DFT results

## HfN in Fm-3m, randomly placed Cl atoms on N sites, 5.8 per 100 lattice sites, or 12% of the N sites
DFT-PBEsol results
closest Cl···Cl contact: 2.82 Å
minimum Cl–N nearest-neighbor distance: 2.93 Å
minimum Cl–Hf nearest-neighbor distance: 2.36 Å
closest N···N contact: 3.02 Å
minimum N–Hf nearest-neighbor distance: 2.06 Å
closest Hf···Hf contact: 2.74 Å